DFT results

Q: What does HSE06 hybrid DFT give for Cs1 F4 I1 (space group I4/mcm, No. 140)?
A: The net magnetization is 0.00 μB/atom.

Task: estimate the r2SCAN meta-GGA result for Co1 Mn2 Sn3 (space group Cmmm, No. 65).
Answer: formation energy -0.04 eV/atom

Q: What does r2SCAN meta-GGA give for Al1 F9 H3 Y1 (space group R3, No. 146)?
A: The ρ is 2.89 g/cm³, the energy relative to competing phases is 61 meV per atom and the energy of cohesion is 4.65 eV/atom.

Q: What does r2SCAN meta-GGA give for RbNpF6 (space group Fm-3m) (remark: the magnetic order is undecided)?
A: The maximum local moment m_max is 1.77 Bohr magnetons, the saturation magnetic polarisation Js is 0.10 T and the ferromagnetic stabilization energy relative to the lowest competing magnetic order is 0.0 meV per magnetic atom.

Task: estimate the HSE06 hybrid DFT result for BaLa2S4 (space group Pnma).
Answer: volume per atom 28.0 A^3/atom

Q: What does DFT (PBE) give for Cs4 Mn1 Pb1 Te4 (space group I222, No. 23)?
A: The volume per atom is 48.9 A^3/atom.

Q: What does r2SCAN meta-GGA give for H4 Os1 P4 (space group C2/m, No. 12)?
A: The ρ is 4.97 g/cm³, the energy relative to competing phases is 92 meV per atom, the energy of cohesion is 3.61 eV/atom and the electronic density of states at the Fermi level N(EF) is 0.16 per eV per atom.

Task: estimate the vdW-DF3-opt2 result for Li3 S5 Sc1 Ti1 (space group Cm, No. 8).
Answer: volume per atom 16.6 A^3/atom

Q: What does DFT (PBE) give for Pt2MnGa (space group I4/mmm)?
A: The ρ is 14.21 g/cm³, the energy relative to competing phases is 54 meV per atom, the energy of cohesion is 4.89 eV/atom and the electronic density of states at the Fermi level N(EF) is 0.28 per eV per atom.

Task: estimate the r2SCAN meta-GGA result for As2 Ca1 Mn1 (space group P4/nmm, No. 129).
Answer: maximum local moment m_max 3.81 Bohr magnetons, saturation magnetic polarisation Js 0.00 T, abs((N_↑ − N_↓)/(N_↑ + N_↓)) at EF 0.0 % and ferromagnetic stabilization energy relative to the lowest competing magnetic order -512 meV per magnetic atom

Q: What does r2SCAN+U give for orthorhombic YFO (space group Pnma, No. 62)?
A: The bulk modulus B is 194 GPa.

In experiments on RbCaF3 (Pm-3m), the density is 3.429 g/cm³ (cubic perovskite, 298 K, X-ray density).
Task: estimate the DFT (PBE) result for RbCaF3 (space group Pm-3m).
Answer: ρ 3.29 g/cm³, energy relative to competing phases -20 meV per atom and energy of cohesion 4.68 eV/atom

Task: estimate the DFT (PBE) result for Al1 Co1 V1 Zr1 (space group F-43m, No. 216).
Answer: maximum local moment m_max 2.21 Bohr magnetons, saturation magnetic polarisation Js 0.57 T and ferromagnetic stabilization energy relative to the lowest competing magnetic order 90.8 meV per magnetic atom

Task: estimate the r2SCAN meta-GGA result for H6 Na1 Rh2 (space group P-6m2, No. 187).
Answer: calculated E_gap 0.00 eV

Q: What does DFT (PBE) give for CrS2 (chromium disulfide) (space group Pa-3, No. 205)?
A: The volume per atom is 15.7 A^3/atom.

Task: estimate the r2SCAN meta-GGA result for Co6 Ni1 Pt1 (space group P-6m2, No. 187).
Answer: formation energy -0.05 eV/atom